According to rev-vdW-DF2, Si₃H₈ on Si-terminated tetragonal WSi₂(112) with 14.5 preadsorbed Si atoms/nm² (1.24 nm² cell) (remark: the surface itself rearranges; the layer rearranges into a lower form than its reference; an adsorbed state may be short-lived; the search may have missed a lower arrangement of the layer) has a r_max(Si–H), adsorbate-internal bonds of 1.50 Å and a d_Si–Si of the adsorbed species of 2.35 Å.